Calculated properties

[HSE06] near-interface N-Ga3 dangling bond for Al2O3 on GaN(0001), 1.0 Å into the GaN from interface 2, the N face, (000-1), of GaN against Al2O3, total charge +1, reaction: among the atoms of N-H + H on an anion, a step that breaks N-H, O-H, Al-O, Al-O and Al-O and forms N-H, O-Al and O-H (remark: one path at one site in one model; a more direct path may be much lower; more than one step, with one saddle converged; not checked against measurements): saddle-point energy referenced to the lone neutral dangling bond, a free H2 molecule and a hole at the GaN VBM = -2.65 eV